Simulation summary

crystal & space group & system & theory & remark & harmonic mean of the directional hole effective masses [mₑ] \\
\hline
C$_6$H$_6$AlIO$_2$ & P$\bar{1}$, #2 & pressurized to 0.5 GPa & rVV10 & doubtful & 2.305 \\